Simulation summary

Compound & System & Theory & Maximum eigenvalue of the atom's 3×3 on-site Hessian block (all other atoms frozen) [eV/Å²] & Second-largest eigenvalue of the single-atom Hessian (all other atoms frozen) [eV/Å²] & Minimum principal value of the onsite force-constant tensor Φ$_{ii}$ (all other atoms clamped) [eV/Å²] \\
\hline
GaN & Fe$_\text{Ga}$–Be$_\text{i}$ center, charge 0, Cs symmetry, atom: the defect's Be, with 2 N, 1 Fe and 1 Ga as neighbours & DFT-r2SCAN & 23.4 & 15.2 & 4.14 \\